Computed values

crystal  case  method  remark  log10 of the backward rate constant in s⁻¹ (300 °C, per site at unit coverages)
the reaction HCHO* → HCO* + H* on Ru(0001) precovered with 1.9 (EtCp) per nm²  1.59 nm² cell  harmonic transition-state theory on optB88-vdW//rev-vdW-DF2  the same calculation in rev-vdW-DF2 missed its lab check on clean surfaces' barriers; an adsorbed state may be short-lived  9.0
reaction H2O2* → 2 OH* on Mo(110) precovered with 1.7 PhEt per nm²  1.75 nm² cell, PhEt: ethylbenzene  harmonic transition-state theory on rev-vdW-DF2  this method missed its lab check on clean surfaces' barriers; the search may have missed a lower arrangement of the layer; no saddle, as the path falls straight to the products; may be too fast, as any rise to the separated fragments isn't counted; a reactant or product has no intact minimum  -31.3